DFT results

amorphous indium gallium zinc oxide with an atomic ratio of In:Ga:Zn = 5:1:3, O atom (bonded to 1 Ga and 3 Zn; 3.43 Å from the defect) at interstitial H (charge -1; as a hydroxyl; nearest metals Zn at 2.6 Å, In at 2.6 Å, Ga at 2.6 Å, Zn at 2.6 Å and Ga at 2.7 Å)
functional: LAK on r2SCAN geometries
remark: such values missed their lab check; a learned potential made the glass; it may ionize in a larger cell; metals trap two of the electrons, and in HSE06 such forms are almost never as stable as charge +1; includes a lasting rearrangement of the glass
C_Q(¹⁷O): 3.00 MHz

baddeleyite (ZrO₂), carbon at the oxygen position next to a hydrogen interstitial defect (C_O–Hᵢ), q = +3, 3-fold coordinated O site, host O–Zr bond lengths 2.05–2.16 Å
functional: r2SCAN
remark: such values missed their lab check
initial-state O 1s BE shift vs. pristine bulk (one atom, 2.0 Å from defect center): 2.14 eV
initial-state O 1s BE shift vs. pristine bulk (one atom, 2.2 Å from defect center): 2.07 eV
initial-state O 1s BE shift vs. pristine bulk (one atom, 2.5 Å from defect center): 0.51 eV
initial-state O 1s BE shift vs. pristine bulk (one atom, 2.6 Å from defect center): 0.66 eV
initial-state O 1s BE shift vs. pristine bulk (one atom, 2.7 Å from defect center): 0.74 eV
initial-state O 1s BE shift vs. pristine bulk (one atom, 3.0 Å from defect center): 0.82 eV

unsupported ultrathin film of alpha-phase Al₂O₃ (corundum, R3̄c) consisting of 7 cation layers parallel to (0001), (hkl) relative to a 4.8 Å × 4.8 Å × 13.0 Å cell, 2 × 2 in-plane supercell, adsorbate-free, 2 Ca on Al sites with 1 V_O per 78 Å² cell, dopants one cation layer below the surface
functional: PBEsol on r2SCAN+rVV10 geometries
remark: not checked against measurements
solution energy (taking up rock-salt CaO and giving off corundum): 1.380 eV per Ca
change in the vacuum level difference across the slab relative to the undoped slab (surface closer to the dopants minus surface farther away): -0.26 eV

GaN, boron at the gallium position next to indium at the gallium position (B_Ga–In_Ga), charge +1, spin 1/2, about C1 symmetry, nucleus: N with 3 Ga at 1.93 Å, with the most spin
functional: HSE06
¹⁴N isotropic hyperfine coupling constant: 31.5 MHz
¹⁴N dipolar HFCC A_dip (A∥ = A_iso + 2A_dip): 37.5 MHz
¹⁴N nuclear quadrupole coupling constant: 4.55 MHz
asymmetry parameter of the electric-field-gradient (EFG) tensor: 0.01
∫(ρ↑ − ρ↓) dV over the atom's Voronoi cell: 0.819 electrons
l = 0 projected spin population in the atom's PAW sphere: 0.022 electrons

cubic Y₂O₃ (space group Ia3̄, no. 206), aluminum at the yttrium position (Al_Y), yttrium site having 6 oxygen neighbours, mean distance 2.28 Å, excess of spin-up over spin-down worth 0 μB at charge 0 and 1 μB at charge -1
functional: HISS
mass-weighted displacement ΔQ between charge states 0 and -1: 2.74 amu^½ Å
largest shift in atomic position between the relaxed 0 and -1 charge states: 0.14 angstrom

amorphous indium gallium zinc oxide with an atomic ratio of In:Ga:Zn = 1:3:2, O atom (neighbours Ga at 1.79 Å (which has 4 O), Zn at 1.93 Å (5 O), In at 2.02 Å (4 O); 2.49 Å from the defect) at an O vacancy with one H 2.4 Å away (charge 0; as H on metal; the missing O was bonded to 2 In, 1 Ga and 1 Zn; the metals nearest to the vacant site are In at 2.0 Å, In at 2.1 Å, Ga at 2.2 Å, Zn at 2.5 Å and Zn at 3.6 Å)
functional: LAK on r2SCAN geometries
remark: a learned potential made the glass; this form is never the stable one in HSE06
site-projected s spin magnetisation (PAW sphere): 0.004 electrons
p spin population ρ_p inside the atom's PAW sphere: 0.053 electrons

GaSb (F-43m) with a substitutional beryllium concentration of 1.1×10²¹ cm⁻³ (6.25% of the gallium sublattice), periodic doping, neutral charge state, lattice vectors held at pristine r2SCAN+rVV10 values, SOC off
functional: HSE06 on r2SCAN geometries
remark: this method missed its lab check
calculated band-gap change ΔE_g for jellium hole doping of the pure host to the same carrier concentration: -0.028 eV
optical bandgap increase of the undoped host with as many holes in a homogeneous neutralizing background: 0.669 eV
optical effective mass of the undoped host with the same number of holes in a jellium background: 0.349 m₀
unscreened plasma energy of the undoped host at the same hole concentration with a jellium background: 2.08 eV

reaction AlH(N(CH₃)₂)* → Al(N(CH₃)₂)* + H* at aluminum-terminated NiAl(100)
functional: rev-vdW-DF2
remark: this method missed its lab check
E_a from the adsorbed reactant: 0.34 eV